With DFT (r2SCAN), we obtain for AlB2-type VB2 in No. 191 a C13 of 123.1 GPa, a C33 of 515.0 GPa, a C44 of 235.9 GPa, a directionally averaged bare plasma frequency of 6.152 eV, a bare in-plane plasma frequency ωp,ab of 5.795 eV and an intraband plasma energy for polarisation parallel to the c axis of 6.809 eV. Calculations on HgZn2SSe2 in No. 119 with DFT-PBEsol yield a C13 of 54.84 GPa, a C33 of 84.51 GPa, a C44 of 31.88 GPa, a Poisson's ratio from the Hill-averaged bulk and shear moduli of 0.337, a polycrystalline P-wave velocity of 3.918 km/s and a vt (polycrystal) of 1.942 km/s. With DFT-PBEsol, we obtain for TiTaSi2 in No. 166 a C13 of 131.6 GPa, a C33 of 168.0 GPa, a C44 of 105.6 GPa, a directionally averaged bare plasma frequency of 4.444 eV, a bare in-plane plasma frequency ωp,ab of 4.620 eV and an intraband plasma energy for polarisation parallel to the c axis of 4.071 eV. Calculations on L10 NbIr with optB86b-vdW yield a C13 of 197.1 GPa, a C33 of 458.8 GPa, a C44 of 141.9 GPa, a directionally averaged bare plasma frequency of 7.811 eV, a bare in-plane plasma frequency ωp,ab of 7.860 eV and an intraband plasma energy for polarisation parallel to the c axis of 7.710 eV. With DFT-PBEsol, we obtain for ScCu2 in No. 139 a C13 of 88.66 GPa, a C33 of 187.4 GPa, a C44 of 55.71 GPa and a Poisson's ratio from the Hill-averaged bulk and shear moduli of 0.317. Calculations on InAl2P2As in No. 156 with DFT-PBEsol yield a C13 of 40.96 GPa, a C33 of 143.5 GPa, a C44 of 33.87 GPa, a Poisson's ratio from the Hill-averaged bulk and shear moduli of 0.280, a Vickers hardness (empirical model) of 5.812 GPa and a polycrystalline P-wave velocity of 5.832 km/s. With DFT-PBEsol, we obtain for RuMoCSi in No. 156 a C13 of 271.7 GPa, a C33 of 361.8 GPa, a C44 of 129.1 GPa, a directionally averaged bare plasma frequency of 3.902 eV, a bare in-plane plasma frequency ωp,ab of 4.291 eV and an intraband plasma energy for polarisation parallel to the c axis of 2.978 eV. Calculations on RhCuAl2 in P4/mmm with DFT (LDA) yield a C13 of 151.9 GPa, a C33 of 218.0 GPa, a C44 of 112.1 GPa, a Poisson's ratio from the Hill-averaged bulk and shear moduli of 0.314, a polycrystalline P-wave velocity of 6.204 km/s and a vt (polycrystal) of 3.229 km/s. Calculations on ordered MgS0.5Te0.5 in No. 115 with DFT-PBEsol yield a C13 of 39.72 GPa, a C33 of 50.26 GPa, a C44 of 19.28 GPa, a Poisson's ratio from the Hill-averaged bulk and shear moduli of 0.359, a polycrystalline P-wave velocity of 4.506 km/s and a vt (polycrystal) of 2.114 km/s. With DFT-PBEsol, we obtain for Ba2PI in No. 166 a C13 of 20.03 GPa, a C33 of 41.34 GPa, a C44 of 17.93 GPa, a Poisson's ratio from the Hill-averaged bulk and shear moduli of 0.274, a polycrystalline P-wave velocity of 3.252 km/s and a vt (polycrystal) of 1.816 km/s. Calculations on HgCd2S3 in No. 156 with DFT-PBEsol yield a C13 of 44.09 GPa, a C33 of 94.57 GPa, a C44 of 14.73 GPa, a Poisson's ratio from the Hill-averaged bulk and shear moduli of 0.373, a polycrystalline P-wave velocity of 3.820 km/s and a vt (polycrystal) of 1.721 km/s. Calculations on Ga2AlN3 in No. 156 ((0001) plane strained biaxially by +2%) with DFT-PBEsol yield a C13 of 72.21 GPa, a C33 of 371.4 GPa, a C44 of 96.32 GPa, a strain energy per atom of 11.64 meV/atom, a ⟨σ∥⟩ (tension positive) of 8.570 GPa and a Poisson's ratio from the Hill-averaged bulk and shear moduli of 0.237. With DFT-PBEsol, we obtain for Rh3Cu in No. 187 a C13 of 161.5 GPa, a C33 of 415.1 GPa, a C44 of 73.91 GPa, a directionally averaged bare plasma frequency of 6.261 eV, a bare in-plane plasma frequency ωp,ab of 6.658 eV and an intraband plasma energy for polarisation parallel to the c axis of 5.381 eV. Calculations on Ta2RhCu in No. 139 with DFT-PBEsol yield a C13 of 176.8 GPa, a C33 of 343.1 GPa, a C44 of 116.4 GPa, a directionally averaged bare plasma frequency of 6.101 eV, a bare in-plane plasma frequency ωp,ab of 6.114 eV and an intraband plasma energy for polarisation parallel to the c axis of 6.075 eV. With DFT-PBEsol, we obtain for TiSiCN in No. 123 a C13 of 143.9 GPa, a C33 of 432.5 GPa, a C44 of 115.1 GPa, a Poisson's ratio from the Hill-averaged bulk and shear moduli of 0.233, a polycrystalline P-wave velocity of 9.627 km/s and a vt (polycrystal) of 5.678 km/s. With DFT-PBEsol, we obtain for PdPtSn2 in No. 164 a C13 of 95.55 GPa, a C33 of 240.4 GPa, a C44 of 64.10 GPa, a directionally averaged bare plasma frequency of 7.154 eV, a bare in-plane plasma frequency ωp,ab of 7.932 eV and an intraband plasma energy for polarisation parallel to the c axis of 5.261 eV. With DFT-PBEsol, we obtain for TiMoN in No. 156 a C13 of 158.6 GPa, a C33 of 445.3 GPa, a C44 of 105.4 GPa, a directionally averaged bare plasma frequency of 4.897 eV, a bare in-plane plasma frequency ωp,ab of 4.783 eV and an intraband plasma energy for polarisation parallel to the c axis of 5.119 eV. With DFT-PBEsol, we obtain for GaBPSb in P3m1 a C13 of 26.78 GPa, a C33 of 236.6 GPa, a C44 of 47.68 GPa, a Poisson's ratio from the Hill-averaged bulk and shear moduli of 0.212, a Vickers hardness (empirical model) of 9.889 GPa and a polycrystalline P-wave velocity of 5.920 km/s. Calculations on ScGaAl2N4 in No. 99 with DFT-PBEsol yield a C13 of 154.0 GPa, a C33 of 392.6 GPa, a C44 of 214.0 GPa, a Poisson's ratio from the Hill-averaged bulk and shear moduli of 0.202, a polycrystalline P-wave velocity of 9.622 km/s and a vt (polycrystal) of 5.883 km/s. Calculations on HfNbC in No. 160 with DFT-PBEsol yield a C13 of 111.1 GPa, a C33 of 305.2 GPa, a C44 of 21.91 GPa, a directionally averaged bare plasma frequency of 4.562 eV, a bare in-plane plasma frequency ωp,ab of 4.288 eV and an intraband plasma energy for polarisation parallel to the c axis of 5.066 eV. With DFT-PBEsol, we obtain for NaInSe2 in R-3m a C13 of 22.23 GPa, a C33 of 61.01 GPa, a C44 of 22.63 GPa, a Poisson's ratio from the Hill-averaged bulk and shear moduli of 0.251, a polycrystalline P-wave velocity of 3.826 km/s and a vt (polycrystal) of 2.208 km/s. With DFT-PBEsol, we obtain for Ga3P2As in P3m1 a C13 of 37.03 GPa, a C33 of 163.5 GPa, a C44 of 43.90 GPa, a Poisson's ratio from the Hill-averaged bulk and shear moduli of 0.241, a Vickers hardness (empirical model) of 7.476 GPa and a polycrystalline P-wave velocity of 5.629 km/s. Calculations on NbRuRhAl in No. 99 with DFT-PBEsol yield a C13 of 192.1 GPa, a C33 of 306.1 GPa, a C44 of 110.7 GPa, a directionally averaged bare plasma frequency of 4.899 eV, a bare in-plane plasma frequency ωp,ab of 5.050 eV and an intraband plasma energy for polarisation parallel to the c axis of 4.583 eV. With DFT (r2SCAN), we obtain for omega-phase Hf a C13 of 45.57 GPa, a C33 of 259.2 GPa, a C44 of 58.92 GPa, a directionally averaged bare plasma frequency of 3.491 eV, a bare in-plane plasma frequency ωp,ab of 3.556 eV and a directionally averaged resistivity–mean free path product of 17.46 10⁻¹⁶ Ω m².